DFT results

Crystal  Symmetry  Theory  Result
tetragonal RhCoLa2N  P4/mmm, #123  r²SCAN  perceptual lightness L* 78; colour parameter a* 0.00; CIELAB b* (+ yellow, − blue) 3; chroma C* 3
trigonal Sn3As2Te6  P-3, #147  r2SCAN+rVV10  nearest-neighbour bond length d(As–Te) 2.66 Å; nearest-neighbour bond length d(Sn–Te) 3.12 Å